DFT results

## V4Mn2Ga3C3 (space group C2/c)
DFT (r2SCAN) results
unscreened plasma frequency: 2.53 eV
root mean square (RMS) electron velocity on the Fermi surface: 2.67 ×10⁵ m/s
ρ·λ: 22.3 ×10⁻¹⁶ Ω m²
lowest Drude plasma frequency: 1.64 eV
maximum plasma energy ħω_p: 2.89 eV
resistivity × MFP along the best axis: 17.6 ×10⁻¹⁶ Ω m²

## Ga2RhCoFe2Ti2 (space group P-4m2)
DFT (r2SCAN) results
unscreened plasma frequency: 0.68 eV
root mean square (RMS) electron velocity on the Fermi surface: 2.16 ×10⁵ m/s
ρ·λ: 256 ×10⁻¹⁶ Ω m²
lowest Drude plasma frequency: 0.61 eV
maximum plasma energy ħω_p: 0.72 eV
resistivity × MFP along the best axis: 226 ×10⁻¹⁶ Ω m²

## InMn4Ti5 (space group P4/mmm)
DFT (r2SCAN) results
unscreened plasma frequency: 3.16 eV
root mean square (RMS) electron velocity on the Fermi surface: 3.04 ×10⁵ m/s
ρ·λ: 16.3 ×10⁻¹⁶ Ω m²
lowest Drude plasma frequency: 2.18 eV
maximum plasma energy ħω_p: 3.55 eV
resistivity × MFP along the best axis: 12.7 ×10⁻¹⁶ Ω m²

## Pd9In2Te (space group P4/mmm)
DFT (r2SCAN) results
unscreened plasma frequency: 2.81 eV
root mean square (RMS) electron velocity on the Fermi surface: 3.25 ×10⁵ m/s
ρ·λ: 24.7 ×10⁻¹⁶ Ω m²
lowest Drude plasma frequency: 2.37 eV
maximum plasma energy ħω_p: 3.00 eV
resistivity × MFP along the best axis: 21.4 ×10⁻¹⁶ Ω m²